Simulation summary

We ran PBEsol on lithium thioindate (LiInS$_{2}$) in #156 and found that its heat of formation is -0.86 eV/atom.

We ran r2SCAN on GaAl$_{2}$Bi$_{3}$ in #44 and found that its heat of formation is -0.01 eV/atom.

We ran PBEsol on CoFe in #38 and found that its heat of formation is 0.00 eV/atom.

When W$_{3}$MoSe$_{6}$Te$_{2}$ in #6 is calculated with SevenNet-l3i5+D3(BJ) (machine-learned potential), the heat of formation is -0.48 eV/atom.

We ran PBEsol on ZrSnO$_{4}$ in #5 and found that its heat of formation is -2.25 eV/atom.

We ran MACE-MPA-0 (machine-learned potential) on copper gallium oxide (CuGaO$_{2}$) in #99 (remark: doubtful: it includes the strain energy of another functional's geometry) and found that its heat of formation is -0.92 eV/atom.

We ran SevenNet-0 (machine-learned potential) on RuPdPtNi in #47 and found that its heat of formation is 0.13 eV/atom.

We ran r2SCAN on Al$_{2}$B$_{4}$N$_{5}$Sb in #8 (remark: doubtful: it includes the strain energy of another functional's geometry) and found that its heat of formation is -0.54 eV/atom.

We ran PBEsol on Pb$_{2}$TiNbO$_{6}$ in #123 (remark: doubtful: it includes the strain energy of another functional's geometry) and found that its heat of formation is -2.21 eV/atom.

We ran PET-OMAD-S (machine-learned potential) on Ge$_{3}$Si$_{3}$N$_{8}$ in #5 and found that its heat of formation is -0.66 eV/atom.

We ran PBEsol on Zr$_{3}$Ti$_{4}$N$_{7}$ in #71 (remark: doubtful: it includes the strain energy of another functional's geometry) and found that its heat of formation is -2.12 eV/atom.

We ran PBE on Ba$_{3}$Ti$_{2}$SnO$_{9}$ in #65 and found that its heat of formation is -2.78 eV/atom.

We ran r2SCAN on K$_{2}$TaNbO$_{6}$ in #225 and found that its heat of formation is -2.82 eV/atom.

When Ta3Ti2C3Si2 in R3m is calculated with r2SCAN (remark: doubtful: it includes the strain energy of another functional's geometry), the heat of formation is -0.63 eV/atom.

When nickel germanide (NiGe) in #221 is calculated with PBE, the heat of formation is -0.07 eV/atom.

When tetragonal Tl-2201 is calculated with r2SCAN, the heat of formation is -1.59 eV/atom.

We ran LDA on Al$_{2}$SeS in #160 and found that its heat of formation is -0.81 eV/atom.

We ran PBE on VSn$_{2}$S$_{2}$Se$_{4}$ in #12 (remark: doubtful: it includes the strain energy of another functional's geometry) and found that its heat of formation is -0.39 eV/atom.

When TiMoTe$_{4}$ in #10 is calculated with SCAN (remark: doubtful: it includes the strain energy of another functional's geometry), the heat of formation is -0.38 eV/atom.

When LiMo$_{3}$Te$_{6}$ in #164 is calculated with PBE+D3(BJ), the heat of formation is -0.16 eV/atom.

When Mo$_{2}$CuAl$_{5}$ in #123 is calculated with PET-MAD-S 1.6 (machine-learned potential), the heat of formation is -0.28 eV/atom.

We ran PET-OMat-S (machine-learned potential) on monoclinic Ni$_{4}$B$_{3}$ and found that its heat of formation is -0.27 eV/atom. Measurements on Ni4B3 (orthorhombic, Pnma) find a formation enthalpy of -179.1 kJ/mol (298 K).

We ran r2SCAN+rVV10 on Ba3ZrOsO7 in I4mm (remark: doubtful: it includes the strain energy of another functional's geometry) and found that its heat of formation is -2.84 eV/atom.

We ran LDA on inverse perovskite Sc$_{3}$InN and found that its heat of formation is -1.37 eV/atom.